Calculated properties

According to r2SCAN meta-GGA, MoPd9Zn2 (P4/mmm) has an average Bader charge of Mo of 1.10 e, an average Bader charge of Pd of -0.24 e and an average Bader charge of Zn of 0.54 e.